{"formula": "In₃Ga₂PSb₄", "sg": "R3m", "xc": "DFT (PBEsol)", "formation energy from the elements [eV per atom]": -0.04}
{"formula": "Fe5NiIr5Ga", "sg": "P1", "xc": "DFT (PBEsol)", "remark": "not the ground state", "net magnetic moment μ [μ_B/atom]": 0.99}